Calculated properties

rock-salt TiC [Fm-3m], Cr substituting for Ti, 12.5% Cr | PBEsol | density of states within about 0.4 eV of the Fermi energy: 0.360 states/eV per atom | spin polarisation in the vicinity of the Fermi level: 19.71 % | net magnetic moment of the simulation cell (spin only): 0.780 μB | max. atomic spin moment ms: 0.576 μB
As2GaIn2Sb [P-3m1] | HSE03 | density of states within about 0.4 eV of the Fermi energy: 0.408 states/eV per atom